Computed values

## Ba2TiSnO6 in P4/mmm, -2.25% biaxial strain in the (001) plane, other dimensions held
PBEsol results
mean in-plane normal stress in the tension-positive convention: -10.40 GPa